Calculated properties

When As2Se3 (phase not stated) is measured, the cohesive energy is 2.93 eV per atom (heats of formation). We ran diffusion Monte Carlo on cohesion (with LDA's fixed nodes) on As2Se3 (Pbcn) and found that its cohesive energy by diffusion Monte Carlo is 2.74 eV per atom. We ran r²SCAN on CuGe₃ (Cmce, orthorhombic) and found that its net moment is 0.00 μB/atom. When Co2RhSi (P21/m) is calculated with r²SCAN, the largest atomic moment is 2.10 μB, the magnetisation is 0.80 T, the size of the spin polarisation at Fermi level is 57 % and the lead of parallel spins over the best other order is 5 meV per magnetic atom. Experiment gives Mn3Ge (D0_22, I4/mmm) a saturation moment per atom of 0.23 μB (298 K, composition Mn3.4Ge). When Mn3Ge (Pm-3n) is calculated with r²SCAN (remark: the magnetic order is undecided), the net moment is 0.00 μB/atom. When SrNb2O5 (P2/m) is calculated with r²SCAN, the energy of formation is -3.00 eV/atom. When Sc6MnNi (Pnma) is calculated with r²SCAN, the energy of formation is -0.12 eV/atom. We ran r²SCAN on a (010)-oriented surface of LiGaSiSe₄ (Pc, monoclinic) and found that its ionization energy is 6.19 eV. We ran r²SCAN on KTlBiF6 (Pc) and found that its net moment is 0.00 μB/atom. When CaMgRh₂O₅ (Pnma, orthorhombic) is calculated with r²SCAN, the volume is 10.7 Å³/atom. When Zr5Al3C2 (P21/m) is calculated with r²SCAN, the net moment is 0.00 μB/atom. When Mn3Fe8O16 (Ama2) is calculated with r²SCAN+U, the bulk modulus is 171 GPa. We ran r²SCAN on BaLa3O3 (P3m1) and found that its volume is 26.4 Å³/atom.